Simulation summary

formula & symmetry & case & functional & remark & result \\
\hline
Cd2Hg2ZnS5 & R3m & +1.5% biaxial strain in the (0001) plane & DFT-HSE06 & - & calculated band gap 1.15 eV \\
AlCuSiSe$_{4}$ & I-4 & - & PET-MAD-S 1.6 (machine-learned potential) & - & Voigt–Reuss–Hill shear modulus 25.94 GPa; isotropic Young's modulus in the Voigt–Reuss–Hill (VRH) scheme 65.19 GPa; single-crystal elastic constant C11 66.94 GPa; single-crystal elastic constant C12 23.83 GPa; single-crystal elastic constant C13 38.78 GPa; single-crystal elastic constant C33 68.60 GPa \\
Pt$_{2}$HfS$_{6}$ & C2/m & - & HSE06+D3(BJ) & doubtful & directionally averaged hole effective mass (harmonic mean) 0.898 m_0 \\
PbPdF$_{6}$ & R-3 & -1% biaxial strain in the (0001) plane & DFT-PBEsol & - & static dielectric constant ε$_{0}$ 9.8 \\